Simulation summary

amorphous SiO2 with 4.1×10¹⁴ OH/cm², reaction O-[C4H12NSi]* + HfCpCl3 → O-Hf(C5H5)Cl2* + [C4H12NSi]Cl (HfCpCl3 = trichloro(cyclopentadienyl)hafnium) at a full inhibitor layer of bis(dimethylamino)dimethylsilane (bound by SiMe2(NMe2)2 + H* → SiC4H12N* + C2H7N; 2.1 per nm²), slab cell with a surface area of 1.45 nm²
functional: rev-vdW-DF2//r2SCAN+rVV10
remark: not checked against measurements; one patch of a glass that a learned potential made; the slab has a lower form
transition-state energy (relative to the separated reactants): 1.72 eV
activation barrier (from the adsorbed state): 2.44 eV
reaction energy (from the separated reactants to the adsorbed products): 1.05 eV
reaction energy (from the separated reactants to the separated products): 0.24 eV

gas-phase reaction BiMeCl2 → BiCl2 + Me
functional: a collision-limit estimate on r2SCAN-D4//PBE0-D3(BJ)
remark: not checked against measurements
log10 of an upper bound on the high-pressure rate constant in s⁻¹ (200 °C): -3.4
log10 of an upper bound on the high-pressure rate constant in s⁻¹ (300 °C): 0.3
log10 of an upper bound on the high-pressure rate constant in s⁻¹ (400 °C): 2.9

Ir adatom on Cu(110)
functional: RPBE
remark: the same calculation in r2SCAN+rVV10 missed its lab check on metal adatoms; the adatom is metastable, as it's lower once it enters or rearranges the surface
adsorption energy from the free atom (negative if bound): -4.793 eV

CoCl2* + SiCl3* → CoCl* + SiCl4* on CoSi(100) (Co/Si termination)
functional: harmonic transition-state theory on optB88-vdW//rev-vdW-DF2
remark: the same calculation in rev-vdW-DF2 missed its lab check on barriers
log10 of the forward rate constant in s⁻¹ (200 °C, per site at unit coverages): -4.0
log10 of the forward rate constant in s⁻¹ (300 °C, per site at unit coverages): -0.8
log10 of the forward rate constant in s⁻¹ (400 °C, per site at unit coverages): 1.4

gas-phase dissociative electron attachment e⁻ + PH2(NMe2) → PH(NMe2)⁻ + H
functional: ωB97M-V//ωB97X-D3(BJ)
remark: not checked against measurements
thermochemical threshold energy at 0 K: 2.40 eV

fluorinated m-HfO2(001) with 7.6 bridging F/nm², Si atom (in C3H9Si; bonded to 3 C, and to O of the surface) of reacted SiMe3Cl (split into C3H9Si (on O) and Cl (on Hf)), coverage 0.95 × 10¹⁴ cm⁻²
functional: r2SCAN on r2SCAN+rVV10 geometries
remark: one of several forms of this termination; the surface is metastable, as it has a lower form; other products may be lower
Bader charge of Si (ground state): 2.88 e
Bader charge of Si (with the core hole, counting its charge): 2.09 e
adsorbate's gain of Bader electrons with the core hole (which overstates the charge transfer): 0.25

clean surface of InGaZnO4 in the amorphous phase, O atom (in C2H3O2; bonded to C, and to Zn of the surface) of reacted acetic acid (split into C2H3O2 (on In and Zn) and H (on O)), coverage 0.86 × 10¹⁴ cm⁻²
functional: r2SCAN+rVV10
remark: one small patch, and a learned potential made the glass; other products may be lower
bond length O-C: 1.28 Å
bond length O-Zn (to the surface): 2.05 Å
height above the adsorbate-free surface's top heavy atom: -0.1 Å

P + Xe system (two neutral atoms in free space), lowest state found, V(r)/(Z_1Z_2e²/4πε_0r)
functional: scalar-relativistic r2SCAN
remark: not checked against measurements
screening function (3.25 Å apart): 4.29e-05
screening function (3.5 Å apart): 1.73e-05
screening function (3.75 Å apart): 4.73e-06

Ag substituting for W in free-standing monolayer 2H-WSe2
functional: rev-vdW-DF2
remark: such values missed their lab check
transition level above valence band (+1/0): 0.17 eV
transition level below conduction band (+1/0): 1.43 eV
transition level relative to the vacuum level (+1/0): -5.14 eV
transition level above valence band (0/-1): 1.01 eV
transition level below conduction band (0/-1): 0.59 eV
transition level relative to the vacuum level (0/-1): -4.30 eV

(10-10) face of AlN whose topmost Al atoms each carry one NH2 and whose topmost N atoms each carry one H, band of the bend of NH bonded to Al and Hf (mixed with the rock of NH2 bonded to Al; the lower in wavenumber of 2 such; one mode per cell) at the reacting site after the step N-H* + Hf(NMe2)4 → N-Hf(NMe2)3* + HNMe2, A_cell = 0.9 nm²
functional: r2SCAN+rVV10
remark: noisy force constants; the product may have lower forms
harmonic wavenumber: 699 cm-1

Ru in place of one Co atom 1.9 Å below the Co/Si-terminated CoSi2(110) surface
functional: rev-vdW-DF2
remark: metastable, as the impurity lies lower away from the site
height of Ru above the clean surface's top atoms: -1.81 Å
displacement of Ru from the lattice site: 0.12 Å
distance from Ru to the nearest Si: 2.38 Å
Bader charge of Ru: -1.53 e
largest displacement of a host atom: 0.23 Å

gaseous AlF2I
functional: RPBE//r2SCAN+rVV10
remark: only r2SCAN+rVV10 has a lab check's verdict
dimerisation energy (per dimer, negative if bound): -1.44 eV